{"formula": "Ru (elemental ruthenium)", "sg": "Fm3̄m, no. 225", "case": "under uniaxial tension along [100], all other stress components relaxed", "xc": "DFT (r2SCAN)", "remark": "past the first instability in r2SCAN", "length of the most stretched Ru–Ru bond at 22.5% tensile strain [Å]": 2.935, "length of the most stretched Ru–Ru bond at 25% tensile strain [Å]": 2.967, "length of the most stretched Ru–Ru bond at 27.5% tensile strain [Å]": 2.999, "length of the most stretched Ru–Ru bond at 30% tensile strain [Å]": 3.033}